According to r2SCAN, the (0 1 0) surface of calcium vanadium oxide (CaV4O11) (space group Cmcm) has an ionization potential of 8.73 eV. At the r²SCAN+rVV10 level, the (10-14) surface of Th3O4S (space group R-3m) shows an ionization potential of 2.09 eV. According to r2SCAN, the (11-20) surface of ZnAlAsS (space group R3m) has an ionization potential of 5.74 eV. According to r2SCAN, the (1 1 0) surface of RbSnBi intermetallic (space group C2221) has an ionization potential of 3.96 eV.